{"formula": "KNaVO3", "sg": "C2/c", "xc": "r²SCAN+U", "formation energy [eV/atom]": -2.31}
{"formula": "Bi2CuSc", "sg": "No. 129", "xc": "r2SCAN", "formation energy [eV/atom]": -0.26}
{"formula": "Cu2PtSc5", "sg": "No. 140", "xc": "r2SCAN", "formation energy [eV/atom]": -0.49}
{"formula": "Pd4AgBi", "sg": "C2/m", "xc": "r2SCAN", "formation energy [eV/atom]": -0.15}
{"formula": "Sc2ZrIr2", "sg": "P-3m1", "xc": "r2SCAN", "formation energy [eV/atom]": -0.91}
{"formula": "ScAmSb", "sg": "No. 129", "xc": "r²SCAN+rVV10", "formation energy [eV/atom]": -0.93}
{"formula": "UTl4O5", "sg": "No. 87", "xc": "r2SCAN", "formation energy [eV/atom]": -1.82}
{"formula": "CsP", "sg": "No. 19", "xc": "r²SCAN+rVV10", "formation energy [eV/atom]": -0.57}
{"formula": "BaSrCa2Pd", "sg": "P4/mmm", "xc": "r2SCAN", "formation energy [eV/atom]": -0.29}
{"formula": "YFe(AsO4)2", "sg": "I-4m2", "xc": "r²SCAN+U", "formation energy [eV/atom]": -2.04}
{"formula": "LiLuCu2F8", "sg": "I422", "xc": "r²SCAN+U", "formation energy [eV/atom]": -2.92}
{"formula": "Rb2PbSnBr6", "sg": "P21/c", "xc": "r²SCAN+rVV10", "formation energy [eV/atom]": -1.38}
{"formula": "Rh6Cr5Sb", "sg": "No. 12", "xc": "r2SCAN", "formation energy [eV/atom]": -0.23}
{"formula": "VTi3C2P2", "sg": "No. 156", "xc": "r2SCAN", "formation energy [eV/atom]": -1.05}
{"formula": "Hf3CSe3", "sg": "No. 11", "xc": "r2SCAN", "formation energy [eV/atom]": -1.38}
{"formula": "ZrPtAl2", "sg": "Cmcm", "xc": "r2SCAN", "formation energy [eV/atom]": -0.98}
{"formula": "Pt2PdMg3Sc3", "sg": "No. 189", "xc": "r2SCAN", "formation energy [eV/atom]": -0.83}
{"formula": "AlPt5Ti", "sg": "No. 123", "xc": "r2SCAN", "formation energy [eV/atom]": -0.90}
{"formula": "Sc3Zr5", "sg": "Pmm2", "xc": "r2SCAN", "formation energy [eV/atom]": 0.01}
{"formula": "ZnAg2", "sg": "No. 15", "xc": "r2SCAN", "formation energy [eV/atom]": -0.02}
{"formula": "CoYSi", "sg": "No. 62", "xc": "r2SCAN", "formation energy [eV/atom]": -0.66}
{"formula": "Dy2SmRb3S6", "sg": "No. 12", "xc": "r²SCAN+rVV10", "formation energy [eV/atom]": -2.17}
{"formula": "cubic perovskite PbRbF3", "xc": "r2SCAN", "formation energy [eV/atom]": -2.64}
{"formula": "GaRuNiCr", "sg": "No. 216", "xc": "r2SCAN", "formation energy [eV/atom]": -0.20}